DFT results

Crystal; Space group; Method; Remark; Energy of mixing from MgTaN2 and MgNbN2 in the R-3m structure [meV/atom]
Mg3TaNb2N6; C2/m; HSE06; doubtful: it includes the strain energy of another functional's geometry; -4.930